At the LAK on r2SCAN geometries level, an O atom (bonded to 1 In, 2 Ga and 1 Zn; 2.86 Å from the defect) at interstitial H (charge -1; as H on metal; nearest metals In at 1.8 Å, Zn at 2.7 Å, Zn at 2.7 Å, Ga at 2.9 Å and Ga at 3.3 Å) in a-InGaZnO4 (low density, 5.24 g/cc) (remark: such values missed their lab check; a learned potential made the glass; usually not the lowest form at this charge) shows a quadrupole coupling C_Q of ¹⁷O of 3.60 MHz.